Task: estimate the HSE06 result for a slab model of the (010) surface of Mg<sub>2</sub>BN<sub>2</sub>Br (about 10 Å thick, with Al for the outermost B).
Answer: calculated smallest direct gap 2.898 eV

Task: estimate the HSE06 result for Ge<sub>4</sub>S<sub>2</sub>SeTe (R3m, no. 160).
Answer: calculated widest gap near the Fermi level 0.622 eV and calculated gap between filled and empty levels 0.622 eV

Q: What does r2SCAN give for a nickel-for-iron substitution in Rb<sub>3</sub>FeO<sub>3</sub> (C2/m, no. 12) (1 in 4)?
A: The net spin moment of the cell is 2 μB and the largest spin moment on one atom is 3.683 μB.

Task: estimate the PBE0 result for Br substituting for S (site 1 of 8) in HfZr2SnS8 (P3m1) (1 in 24).
Answer: calculated gap between filled and empty levels 0.000 eV

Q: What does AM05 give for a substitutional niobium dopant in diamond cubic tin (1 in 32) (remark: doubtful: it includes the strain energy of another functional's geometry)?
A: The substitution energy is 3.50 eV.

Task: estimate the r2SCAN+SOC result for a zirconium-for-titanium substitution in TiRhPdCu (Pmmm, no. 47) (1 in 8) (remark: doubtful: it includes the strain energy of another functional's geometry).
Answer: substitution energy -0.21 eV

Q: What does r2SCAN give for neutral oxygen at an interstitial site in Ag<sub>2</sub>CuSnS<sub>4</sub> (I-4, no. 82) (32-atom cell)?
A: The largest shift of a host atom is 0.508 Å.

Task: estimate the optB86b-vdW result for the (110) surface of Si2GeSn (Fmm2) (13.0 Å film, hydrogen-capped).
Answer: electron affinity 4.08 eV

Q: What does PBEsol give for Zr substituting for Nb in Ti3Ta4NbC4 (P3m1) (1 in 4)?
A: The substitution energy is 0.18 eV.

Q: What does HSE06 give for the (101) face of Zr<sub>4</sub>NiGa (P4/mcc, no. 124) (8.2 Å film)?
A: The calculated band gap is 0.00 eV.

Q: What does PBEsol give for the (11-20) face of AgAl<sub>6</sub> (R-3m, no. 166) (4.3 Å film)?
A: The surface energy is 1.12 J/m2.

Task: estimate the HSE06 result for a (10-10)-oriented surface of F6Na2Th (P321) (15.6 Å thick film).
Answer: ionization energy 9.38 eV

Q: What does DD-RSH-CAM give for MgHfTiO<sub>5</sub> (Cmc2<sub>1</sub>, no. 36)?
A: The median energy of the optical transitions is 11.45 eV.

Q: What does MACE-MPA-0 (machine-learned potential) give for Sb substituting for Pb (8-fold site) in PbZrO3 (Pbam) (1 in 8)?
A: The substitution energy is 0.52 eV.

Q: What does HSEsol give for an indium-for-silicon substitution in TiNb<sub>2</sub>Si<sub>2</sub> (P4/mbm, no. 127) (1 in 12)?
A: The density of states within about 0.4 eV of the Fermi level is 0.227 states/eV per atom.

Task: estimate the MACE-MPA-0+D3(BJ) (machine-learned potential) result for Zr2N2O (I4/mmm).
Answer: volume 18.0 Å³/atom

Q: What does HISS give for a neutral Se-on-Ag antisite in a sheet of AgSeO3 (20-atom cell)?
A: The density of states within about 0.4 eV of the Fermi level is 0.132 states/eV per atom.

Q: What does PBEsol give for CSi3 (Cmme)?
A: The density of states within about 0.4 eV of the Fermi level is 0.169 states/eV per atom.

Q: What does WC give for TaRhNiZn (I-4m2)?
A: The density of states within about 0.2 eV of the Fermi level is 0.576 states/eV per atom and the mean Fermi velocity is 1.726 10⁵ m/s.

Q: What does HSE03 give for a free-standing 2D crystal of Ag<sub>2</sub>TcBr<sub>6</sub> (R-3, no. 148) (2 layers)?
A: The calculated band gap is 0.00 eV.

Q: What does HSE06 give for the (100) face of Zn<sub>2</sub>VO<sub>4</sub> (C2/m, no. 12) (15.2 Å film) (remark: doubtful: it includes the strain energy of another functional's geometry)?
A: The surface energy is 0.52 J/m2.

Q: What does r2SCAN give for a neutral Mo-on-Sn antisite in V3Mo3Sn2 (R32) (32-atom cell)?
A: The mean outward shift of the defect site's first shell of neighbours is -0.045 Å and the largest shift of a host atom is 0.080 Å.

Q: What does HSE06 give for CrPt<sub>2</sub>Ni (P4/mmm, no. 123)?
A: The density of states within about 0.4 eV of the Fermi level is 0.496 states/eV per atom, the spin polarisation near the Fermi level is 5.94 % and the largest spin moment on one atom is 3.413 μB.

Q: What does PBEsol give for the (001) surface of ZrGa2Al3 (C2/c) (7.8 Å film)?
A: The density of states within about 0.2 eV of the Fermi level is 0.332 states/eV per atom.

Q: What does r2SCAN give for TaTiNi<sub>10</sub> (C2/m, no. 12)?
A: The transverse speed of sound in a polycrystal is 3.063 km/s and the elastic Debye temperature is 455.1 K.

Q: What does PET-OMat-S (machine-learned potential) give for a neutral Nb-on-Hf antisite (site 1 of 3) in Hf3NbC2Si2 (P3m1) (32-atom cell, from the pure elements)?
A: The formation energy is 0.58 eV.

Q: What does r2SCAN give for a neutral Ge-on-Te antisite (site 2 of 3) in SnGeSeTe (P3m1) (48-atom cell, from the pure elements) (remark: doubtful)?
A: The formation energy is 1.46 eV.

Task: estimate the HLE17 result for Cs<sub>3</sub>MnI<sub>5</sub> (I4/mcm, no. 140).
Answer: largest spin moment on one atom 4.502 μB

Q: What does PBEsol give for Ti<sub>4</sub>Ru<sub>3</sub> (R-3, no. 148)?
A: The formation energy is -0.63 eV/atom.

Task: estimate the HSE06 result for the (110) face of RuPt<sub>5</sub>Pd<sub>4</sub> (P4/mmm, no. 123) (7.7 Å film) (remark: doubtful: it includes the strain energy of another functional's geometry).
Answer: surface energy 1.92 J/m2

Task: estimate the LDA result for Y4SiPTe2 (P2/m, monoclinic).
Answer: density of states within about 0.4 eV of the Fermi level 0.289 states/eV per atom

Task: estimate the r2SCAN+D3(BJ)-ATM result for the (110) surface of CaSc4Pd5 (P4/mmm) (9.4 Å film).
Answer: calculated band gap 0.00 eV